Simulation summary

We ran r²SCAN on Ca2Mn2O2SeS (space group Cm) and found that its Mn–O nearest-neighbor distance is 1.95 Å, its Ca–O nearest-neighbor distance is 2.29 Å, its Mn–S nearest-neighbor distance is 2.46 Å and its Mn–Se nearest-neighbor distance is 2.56 Å.

When Y2Ir5Zn5 (space group Pmmm) is calculated with r²SCAN, the spectral width of the hyperbolic regime is 0.00 eV and the average imaginary part of the interband relative permittivity (800–2500 nm) is 41.

When Ba3FeSb2O9 (space group C2/m) is calculated with r2SCAN+U, the calculated E_g (with SOC) is 0.00 eV.

When Mg(HSeO3)2·4H2O (space group C2/c) is calculated with r2SCAN+rVV10, the principal EFG component V_zz at the Mg site is -0.97 ×10²¹ V/m², the quadrupole asymmetry parameter for magnesium is 0.67, the Mg quadrupolar coupling magnitude is 4.68 MHz, the highest ν_NQR(Mg) is 1.31 MHz, the principal EFG component V_zz at the Se site is -36.2 ×10²¹ V/m² and the quadrupole asymmetry parameter for selenium is 0.34.